Calculated properties

compound & space group & case & functional & remark & net spin moment [Bohr magnetons per atom] \\
\hline
Cr₂Se₂Te & - & freestanding sheet & rev-vdW-DF2 & - & 1.2 \\
TiGaAl2Sb4 & P-4m2 & - & r²SCAN & - & 0.1 \\
NiPtCo & P3m1, No. 156 & - & WC & - & 0.9 \\
FeZnSb2 & P-3m1 & - & r²SCAN & - & 0.4 \\
CeLaCl₆ & P6̄, No. 174 & - & rSCAN & - & 0.1 \\
Fe4Sb2TeSe & P-6m2 & 1 + 1 superlattice & r²SCAN & - & 1.0 \\
CoIrPt & P3m1, No. 156 & - & DFT-LDA & not the ground state & 0.5 \\
CoMnAg₂O₄ & P6̄m2, No. 187 & 2 + 2 superlattice & GGA-PBEsol & - & 0.3 \\